Computed values

With GGA-PBEsol, we obtain for the point defect Li_{Cu} in BaCu2Si [R-3m] (1 out of 16) a N(E) within ~0.4 eV of EF of 0.456 states/eV per atom.
Calculations on PdNi5Te6Se2 [R3m] with GGA-PBEsol yield an average volume per atom of 21 Å^3/atom.